## polar orthorhombic (Pca21) HfO2 with Sr on 3.12% of the cation sites and compensating vacancies on 1.56% of the O sites, (111) film with εxx = εyy = -1% in the film plane, one Hf31SrO63 SQS supercell, homogeneous reversal via space group Pbcm, O atoms traversing the cation planes
r²SCAN+rVV10 results
volume per cation site (at the transition state): 32.54 Å³
calculated band gap (at the transition state): 3.9 eV

## Si-H scission by HF (aq., Si(GeH3)2(OH)-H cluster for SiGe), explicit solvation by 3 further H2O, 1 mol dm⁻³ etchant, by an associative mechanism
ωB97M-V/C-PCM//B3LYP-D4 results
remark: this method missed its lab check
Gibbs energy barrier at 25 °C (largest rise from the reactants or any minimum reached first): 74.6 kJ/mol
log10 of the Eyring rate per bond in s⁻¹ (25 °C, 1 mol/L of etchant): -0.3

## tetragonal (P42/nmc) ZrO2 with Si on 3.12% of the cation sites, stress-free, one quasi-random Zr31SiO64 cell
HSE06 on r²SCAN+rVV10 geometries results
remark: not checked against measurements
highest filled level relative to the polar Pca21 phase's (aligned at the anions): -0.12 eV
lowest empty level relative to the polar Pca21 phase's (aligned at the anions): 0.08 eV

## amorphous InGaZnO4 of low density (5.53 g/cm³), O atom (bonded to 1 In and 2 Zn; 3.51 Å from the defect) at interstitial H (charge -1; as a hydroxyl; nearest metals Zn at 2.5 Å, Zn at 2.5 Å, Zn at 2.7 Å, Zn at 3.2 Å and Zn at 3.6 Å)
LAK on r²SCAN geometries results
remark: such values missed their lab check; a learned potential made the glass; it may ionize in a larger cell; metals trap two of the electrons, and in HSE06 such forms are almost never as stable as charge +1; includes a lasting rearrangement of the glass
quadrupole coupling C_Q of ¹⁷O: 4.11 MHz

## α-quartz silicon dioxide (P3221, trigonal), substitutional Ga impurity at the Si site, charge +1, spin 1, about C1 symmetry, nucleus: Ga with 4 O at 1.74 to 1.93 Å, part of the defect, 1.89 Å from the atom with the most spin
DD-PBE0 on HSE06 geometries results
remark: HSE06, which gave the structure, may spread the hole too far
quadrupole coupling eQVzz/h of ⁶⁹Ga: -62.3 MHz
net spin on the atom (in its Voronoi cell): -0.012 electrons

## bare (0001)-oriented ruthenium surface, Si atom (in SiH; bonded to H, and to 3 Ru of the surface) of the adsorbed product of the step SiH3(NiPr2) → SiH3* + NiPr2*, areal coverage of 0.99 per square nanometer
RPBE ΔSCF on r²SCAN+rVV10 geometries results
remark: not checked against measurements; the product may have lower forms
core-level Si 2p3/2 binding-energy shift (relative to Si bonded to 3 H and N in gaseous SiH3(NiPr2), after adding the adsorbate-free surface's work function): -1.65 eV

## hexagonal close-packed titanium, Zn-vacancy complex, minimum-energy geometry along the jump path
DFT-PBEsol results
local moment on the solute: 0.0 μB
change in the total moment from the defect: 0.0 μB

## hydroxylated m-ZrO2(-111) at a bridging OH coverage of 4.5 nm⁻², C atom (in C9H24HfN3; bonded to 2 H, N and C; one of 3 alike) of the adsorbed product of the step O-H* + Hf(NEtMe)4 → O-Hf(NEtMe)3* + HNEtMe, areal coverage of 0.75 per square nanometer
HSE06 ΔSCF on r²SCAN+rVV10 geometries results
remark: not checked against measurements; the product may have lower forms
core-level C 1s binding-energy shift (relative to C bonded to 2 H, N and C in gaseous Hf(NEtMe)4): -0.67 eV

## gaseous AlMe(AsH3), name: (arsine)(methyl)aluminium
ωB97M-V without VV10//ωB97X-D3(BJ) results
remark: not checked against measurements
mean static electronic polarizability: 14.9 Å³

## surface reaction C2H5(a) → CH3CH(a) + H(a) on the N termination of ε-TaN(10-11)
harmonic transition-state theory on RPBE//rev-vdW-DF2 results
log10 of the forward rate constant in s⁻¹ (200 °C): 7.2
log10 of the forward rate constant in s⁻¹ (300 °C): 8.3
log10 of the forward rate constant in s⁻¹ (400 °C): 9.1
log10 of the backward rate constant in s⁻¹ (300 °C, per site at unit coverages): 2.8

## wurtzite BeO (P63mc), Si on Be's site, charge +2, no free-carrier scattering, 1e20 defects/cm³, averaged over directions
PBEsol (partly with r²SCAN force constants) + T-matrix and Boltzmann transport results
remark: the same calculation in r2SCAN missed its lab check on dopants that give free carriers; the force constants are rough
lattice thermal conductivity at 300 K (with only the defect's mass change): 242 W/(m K)

## an isolated pair of neutral H and La atoms, lowest electronic state found, spin-unrestricted
scalar-relativistic PBE0 results
remark: unlike r2SCAN's
net number of unpaired spins (1.4 Å apart): 0.00
net number of unpaired spins (1.5 Å apart): 0.00
net number of unpaired spins (1.6 Å apart): 0.00

## the reaction SiI3N(C(CH3)(NCH3))(CH3)* → Me-amd* + SiI3* on Si-terminated NiSi2(111), Me-amd: N,N'-dimethylacetamidinate
harmonic transition-state theory on r²SCAN+rVV10//rev-vdW-DF2 results
remark: the same calculation in rev-vdW-DF2 missed its lab check on barriers; only an estimate, as no saddle converged
log10 of the backward rate constant in s⁻¹ (300 °C, per site at unit coverages): -1.7
log10 of the reaction probability per collision from the gas (300 °C): -1.4

## zinc-blende gallium(III) phosphide (F-43m, cubic), substitutional O impurity at the P site, charge 0, spin 1/2, about C3v symmetry, nucleus: Ga with 3 P at 2.36 Å, with the most spin
DFT-HSE06 results
net spin on the atom (in its Voronoi cell): 0.387 electrons
net s spin on the atom (in its PAW sphere): 0.106 electrons
net p spin on the atom (in its PAW sphere): 0.201 electrons
net d spin on the atom (in its PAW sphere): -0.002 electrons

## Si-for-Al substitution at the (10-10) 180° domain wall of wurtzite-structure AlN, IDB* boundary (zigzag), defect carrying charge +1, sheet density of one defect per 185 Å²
r²SCAN+rVV10 results
shortest bond of Si (at its best place at the wall): 1.76 Å
Bader charge of Si (at its best place at the wall): 3.16 e
shortest bond of Si (in its preferred domain): 1.77 Å
Bader charge of Si (in its preferred domain): 3.15 e

## Al(CH3)3(ads) → Al(CH3)2(ads) + CH3(ads) on Cu(111)
harmonic transition-state theory on RPBE//rev-vdW-DF2 results
remark: only an estimate, as no saddle converged
log10 of the backward rate constant in s⁻¹ (300 °C, per site at unit coverages): 10.9
log10 of the reaction probability per collision from the gas (300 °C): -8.3

## rhodium metal (Rh) (Fm-3m, cubic), relaxed [111] tensile loading at a fixed hydrostatic pressure of 8 GPa, with the pressurized crystal as the stress and strain reference
DFT-r2SCAN results
remark: not checked against measurements; run without spin, though a magnetic state lies lower at the highest stress; in r2SCAN an instability sets in before the peak
ideal tensile strength (first peak of the true stress): 46.8 GPa
engineering tensile strain at the peak stress: 22.5 %

## antipolar orthorhombic (Pbca) Hf0.5Zr0.5O2 with Er on 18.8% of the cation sites and compensating vacancies on 4.69% of the O sites, stress-free, one quasi-random Hf13Zr13Er6O61 cell
r²SCAN+rVV10 results
remark: the antipolar phase is strongly distorted; a more distorted form of the stress-free antipolar phase is lower
mean Bader charge of Er: 2.21 e
mean Bader charge of Hf: 2.72 e
mean Bader charge of Zr: 2.69 e
mean Bader charge of O: -1.37 e

## H–P bond scission of PH* to H* + P* over Ir(111)
rev-vdW-DF2 results
remark: the saddle is mainly another motion than the bond's breaking
P-H distance in the transition state (breaking bond): 1.46 Å
magnitude of the transition state's imaginary frequency (rigid slab): 580 cm-1
net Bader charge on the adsorbate in the transition state: 0.18 e
zero-point correction to the forward barrier: -0.05 eV

## HF-mediated Si–O bond scission in the SiO2 model cluster Si(OH)2F-OSiH3 in water, explicit solvation by 3 further H2O, 1 mol dm⁻³ etchant, by an associative mechanism
B3LYP-D4/C-PCM results
remark: this method missed its lab check
Gibbs energy rise at 25 °C (between the two points that set ωB97M-V's barrier): 45.3 kJ/mol

## amorphous Si3N4 with 4.3 NH2 and 4.3 NH per 100 Å² of surface, reaction N-H* + SiMe2(C2H4CF3)(NMe2) → N-SiMe2(C2H4CF3)* + HNMe2 (SiMe2(C2H4CF3)(NMe2) = (dimethylamino)dimethyl(3,3,3-trifluoropropyl)silane), 1.16 nm² surface unit cell, gas-phase pressure of 10 Pa
transition-state theory on r²SCAN+rVV10 results
remark: this method missed its lab check on sticking probabilities; its edge-sharing tetrahedra may be unusually reactive; one patch of a glass that a learned potential made; the slab has a lower form
log10 of the net rate per site in s⁻¹, ignoring competing reactions (150 °C): -10.7
log10 of the net rate per site in s⁻¹, ignoring competing reactions (250 °C): -9.4
log10 of the net rate per site in s⁻¹, ignoring competing reactions (350 °C): -8.5
log10 of the net rate per site in s⁻¹, ignoring competing reactions (450 °C): -7.8

## a-InGaZnO (In:Ga:Zn = 1:2:1), O atom (neighbours Ga at 1.85 Å (which has 4 O), Ga at 1.97 Å (5 O), In at 2.10 Å (5 O)), quenched, defect-free, sample ID 2
r²SCAN ΔSCF results
remark: not checked against measurements; a learned potential made the glass
core-level O 1s binding-energy shift (relative to its element's mean in the defect-free film): 0.28 eV

## a-Si:H with C_H = 10 at.% (simulation cell: H12Si108), reaction Si-H + HF → Si-F + H2 of one molecule with one Si-H bond, at one 1.49 Å bond picked for a low transition state, with the attacked Si bonded to H at 1.49, H at 1.49, Si at 2.30 and Si at 2.30 Å, and the leaving H to Si at 1.49 Å, the 1st of 2 such
r²SCAN+rVV10 results
remark: this method missed its lab check on reaction energies; a learned potential made the glass; some cells of the glass have a lower form
reaction energy (from the free gas and the empty glass, with the by-product removed to the gas, negative if favourable): -1.03 eV

## rutile titania (P42/mnm, tetragonal), H interstitial, charge 0, spin 1/2, about C1 symmetry, nucleus: Ti with 6 O at 1.91 to 2.00 Å, 3.5 Å from the atom with the most spin
DD-PBE0 on HSE06 geometries results
net spin on the atom (in its Voronoi cell): 0.028 electrons

## Si22C22O33H66 supercell representing low-k OSG (SiCOH) with one terminal methyl per Si, reaction Si-CH3 + H2 → Si-H + CH4 of one molecule with one Si-CH3 bond, at one 1.85 Å Si–C linkage selected for a low-energy saddle point, target Si bonded to 2 O and 2 C, leaving C to 3 H and 1 Si, with Si–C–X angles of 111°, 111° and 113°
transition-state theory on r²SCAN+rVV10 results
remark: not checked against measurements; the glass is a bond-switching model; other bonds change too; no tunnelling or back reaction
log10 of the prefactor in s⁻¹ (including the zero-point term, 900 °C): 9.3

## c-boron phosphide, substitutional Ti impurity at the B site, charge state +1, off-center Ti, free-carrier scattering neglected, defect concentration 1×10²⁰ cm⁻³
HSE06 (partly with r²SCAN force constants) + T-matrix and Boltzmann transport results
remark: the same calculation in r2SCAN missed its lab check on dopants that give free carriers; from a small supercell, whose images affect the defect strongly
lattice thermal conductivity at 300 K (free paths limited by boundaries to 20 nm): 24.6 W/(m K)
lattice thermal conductivity at 300 K (free paths limited by boundaries to 100 nm): 49.3 W/(m K)
lattice thermal conductivity at 300 K (free paths limited by boundaries to 1000 nm): 81.8 W/(m K)

## (2×1) dimer reconstruction of silicon (100) bearing one chemisorbed hydrogen atom on each dimer atom, reaction Si-H* + SiH4 → Si-SiH3* + H2 (ligand exchange on a hydrogen-ended surface), cell area 1.18 nm²
transition-state theory on RPBE//r²SCAN+rVV10 results
remark: not checked against measurements
log10 of the rate of crossing the barrier in s⁻¹ (from the gas at 1 Torr, per free site, 100 °C): -33.0
log10 of the rate of crossing the barrier in s⁻¹ (from the gas at 1 Torr, per free site, 200 °C): -25.3
log10 of the rate of crossing the barrier in s⁻¹ (from the gas at 1 Torr, per free site, 300 °C): -20.3
log10 of the rate of crossing the barrier in s⁻¹ (from the gas at 1 Torr, per free site, 400 °C): -16.7

## a free-standing (111) film of 5 cation layers cut from polar orthorhombic (Pca21) Hf0.5Zr0.5O2, polar axis c, Hf and Zr in alternate planes, in-plane lattice relaxed, with areas as cut, bare
one-shot HSE06 on r²SCAN+rVV10 orbitals and geometries results
remark: not checked against measurements; the k-mesh can miss a band edge
electron affinity (from the bulk band edge, polarization's positive face): 1.20 eV
electron affinity (from the bulk band edge, polarization's negative face): 3.30 eV

## oxygen vacancy after addition of 2 H in the near-interface region of Al2O3 (amorphous) on In2O3(001) (bixbyite), located in bixbyite-type In2O3 at a distance of 0.0 Å from interface 1
DFT-HSE06 results
remark: one site in one model; the passivant doesn't stay bonded at the defect; its depth differs with its charge; this method missed its lab check
isotropic Al-27 hyperfine coupling of the atom with the most spin (charge state +3): 266.8 MHz

## dissociative electron attachment to gas-phase GaF2(NH2) producing GaF2⁻ and NH2
PBE0-D3(BJ)//ωB97X-D3(BJ) results
remark: not checked against measurements
thermochemical threshold energy at 0 K: 0.79 eV

## calcium disilicide (CaSi2) (R-3m, rhombohedral), Ca vacancy
PBEsol + dilute-defect thermodynamics results
remark: the same calculation in r2SCAN missed its lab check on diffusion in compounds
effective (Arrhenius) formation energy at 300 °C (stoichiometric crystal): 1.04 eV
effective (Arrhenius) formation energy at 300 °C (0.2 at.% excess Ca): 3.19 eV
effective (Arrhenius) formation energy at 300 °C (0.2 at.% excess Si): 0.19 eV

## SiO2 on Si(001) (model 2), Si atom (bonded to 3 O at 1.62 Å and 1 Si at 2.44 Å; 1.1 Å from the defect's centre; 2.3 Å into the amorphous SiO2 from the interface) at an O vacancy (charge 0; 1.4 Å into the amorphous SiO2 from the interface) in a stack
r²SCAN ΔSCF on HSE06 geometries results
remark: atoms' shifts narrowly missed their lab check; one small model of the interface; the frozen core made Si's shifts 12% too large in test molecules
core-level Si 2p binding-energy shift (relative to the same atom without the defect): -0.93 eV